Computed values

At the rMS-RPBEl level, SrPdAuSn2 (space group P4/nmm, #129) (remark: doubtful: it includes the strain energy of another functional's geometry) shows a formation enthalpy of -0.70 eV atom⁻¹.

According to r²SCAN, a neutral vacant Ti site (Va(Ti)) in Hf5TiN6 (space group P-6m2, #187) (periodic cell with 48 atoms) has a mean density of states in a window of roughly ±0.4 eV centred on EF of 0.251 states/eV per atom.

According to PET-OMat-S (machine-learned potential), a neutral Ag-on-As antisite (Ag(As)) (4-fold site) in Ba2Ag4BiAs3 (space group P-4m2, #115) (pure-element reservoirs, 30-atom supercell) has a formation enthalpy of 0.11 eV.

At the r²SCAN level, Cd on the Fe site (Cd(Fe)) in MnFe2ZnN (space group P4/mmm, #123) (1 out of 12) (remark: doubtful) shows an energy of substitution of 2.19 eV.

According to GGA-PBEsol, GeP2 (space group Pa-3, #205) has a formation enthalpy of 0.02 eV atom⁻¹.

According to LDA, the (010) surface of Ca2MnBiO6 (space group C2/m) (11.1 Å film) (remark: not the ground state; doubtful) has an E_vac − EF of 5.09 eV.

According to optB88-vdW, a WCo3Al2(101) slab (space group P4/mmm, #123) (film 5.3 angstroms in thickness) (remark: doubtful: it includes the strain energy of another functional's geometry) has a surface energy γ of 3.01 J m⁻².

At the optB88-vdW level, an Au5CuSn6(11-20) slab (space group P-31m, #162) (film 11.2 angstroms in thickness) shows an E_vac − EF of 4.35 eV.

According to HSE, O on the N site (O(N)) (site 3 of 8) in Sc3InAl4N8 (space group Pm, #6) (dopant: O, 4.17%) has a theoretical largest energy gap near the Fermi level of 2.323 eV, a theoretical highest occupied to lowest unoccupied eigenvalue gap of 0.560 eV, a total spin moment per cell of 1 Bohr magnetons and a largest atomic spin magnetic moment of 0.111 Bohr magnetons.

According to r²SCAN, HfTi5Ga6 (space group Immm, #71) has a formation enthalpy of -0.51 eV atom⁻¹.

At the r²SCAN level, a neutral vacant La site (Va(La)) in Sr3La3ScSe8 (space group R-3m, #166) (periodic cell with 30 atoms) shows an average outward displacement of the defect's nearest neighbors of 0.026 Å and a maximum host-atom displacement of 0.190 Å.

At the r2SCAN+SOC level, a Lu2Pt(010) slab (space group Pnma, #62) (film 6.9 angstroms in thickness) shows an E_vac − EF of 3.41 eV.

At the LDA level, a neutral vacant Se site (Va(Se)) (site 1 of 5) in HfPd4Te5Se5 (space group P3m1, #156) (periodic cell with 45 atoms) shows a mean density of states in a window of roughly ±0.4 eV centred on EF of 0.450 states/eV per atom.

At the HSE level, Pd on the Ir site (Pd(Ir)) (site 3 of 4) in Hf2ZrIr9 (space group P4/mmm, #123) (dopant: Pd, 11.1%) shows a mean density of states in a window of roughly ±0.4 eV centred on EF of 0.455 states/eV per atom.

According to PET-OMat-S (machine-learned potential), Sr4Ca4MgAg3 (space group P1, #1) has a θD^el of 162.3 K.

According to WC, a SrSnS2(110) slab (space group Pmn21, #31) (film 11.7 angstroms in thickness) has a surface energy γ of 0.87 J m⁻².

At the HSE level, a neutral vacant Rh site (Va(Rh)) in CdRhF6 (space group R-3, #148) (pure-element reservoirs, 32-atom supercell) (remark: doubtful: it includes the strain energy of another functional's geometry) shows a formation enthalpy of 14.40 eV.

According to rev-vdW-DF2, a neutral C-on-Ge antisite (C(Ge)) (site 2 of 5) in Sn3Si5C3Ge5 (space group Pm, #6) (pure-element reservoirs, 32-atom supercell) (remark: doubtful: it includes the strain energy of another functional's geometry) has a formation enthalpy of 1.25 eV.

At the GGA-PBEsol level, HfPd6Zn5 (space group Cmmm) shows a mean density of states in a window of roughly ±0.4 eV centred on EF of 0.321 states/eV per atom, a Voigt–Reuss–Hill shear modulus of 59.51 GPa, an aggregate Young's modulus Y (VRH) of 159.5 GPa, an isotropic Poisson ratio (VRH) of 0.340, a polycrystalline longitudinal elastic wave velocity vl of 4.724 km/s and an isotropic aggregate VS of 2.323 km/s.

At the r²SCAN level, a neutral vacant Li site (Va(Li)) (4-fold site) in Li2SO4 (space group Cmcm, #63) (periodic cell with 42 atoms) (remark: doubtful: the moment doesn't fit the electron count, so bands are partly filled on this k-mesh) shows a theoretical largest energy gap near the Fermi level of 7.107 eV and a theoretical highest occupied to lowest unoccupied eigenvalue gap of 0.000 eV.

According to GGA-PBEsol, a neutral vacant Ti site (Va(Ti)) (site 1 of 2) in Ti3CrPt12 (space group P4/mmm, #123) (periodic cell with 32 atoms) has a mean density of states in a window of roughly ±0.4 eV centred on EF of 0.745 states/eV per atom, a spin polarisation near the Fermi level of 29.63 %, a total spin moment per cell of 5.936 Bohr magnetons and a largest atomic spin magnetic moment of 3.016 Bohr magnetons.

At the LDA level, hexagonal Pd2Ge shows a cell volume per atom of 14.4 Å^3/atom.

At the WC level, Si substituting for P (site 1 of 3) in In2Ga2P3Sb (space group P3m1) (1 in 12) shows a theoretical highest occupied to lowest unoccupied eigenvalue gap of 0.000 eV.

According to MACE-MPA-0 (machine-learned potential), Ga on the Cu site (Ga(Cu)) in AuCu2Zn (space group Pmmm, #47) (1 out of 16) has an energy of substitution of -0.06 eV.